{"formula": "diamond-cubic Ge", "sg": "Fd-3m", "case": "As on Ge's site next to interstitial O, at the measured lattice, charge +1, C1 symmetry, local vibrational mode: the highest of 2, an asymmetric Ge-O-Ge stretch", "xc": "RPBE", "harmonic wavenumber (64-site cell, one k-point) [cm-1]": 776}
{"formula": "monoclinic Ga2O3", "case": "N-Si pair (NO–SiGa), charge 0, at a 4-fold site of O and a 4-fold site of Ga, Cs symmetry, local vibrational mode: the highest of 4, shared by the defect's N and Si", "xc": "DFT-r2SCAN", "remark": "its lab check passed, but had no case like this", "harmonic wavenumber [cm-1]": 932, "harmonic wavenumber (³⁰Si in place of ²⁸Si at the defect's Si) [cm-1]": 926, "harmonic wavenumber (¹⁵N in place of ¹⁴N at the defect's N) [cm-1]": 912}
{"formula": "Si(100)-(2×1):H with one H bonded to each Si of every dimer", "case": "band of the Si-H stretch of SiH bonded to three Si (2 modes per cell) at the reacting site after the step Si-H* + CoCp2 → Si-C5H5* + CoH(C5H5), cell covering 1.2 square nanometres", "xc": "r2SCAN+rVV10", "remark": "the product may have lower forms", "harmonic wavenumber (intensity-weighted mean) [cm-1]": 2187, "anharmonic wavenumber (Morse estimate) [cm-1]": 2108, "harmonic wavenumber with D in place of H [cm-1]": 1573}
{"formula": "HfO2", "sg": "Pca21", "case": "Si on Hf's site next to Sr on Hf's site, charge -2, C1 symmetry, local vibrational mode: the highest of 3", "xc": "DFT-r2SCAN", "remark": "its lab check passed, but had no case like this", "harmonic wavenumber [cm-1]": 883, "harmonic wavenumber (³⁰Si in place of ²⁸Si at the defect's Si) [cm-1]": 877}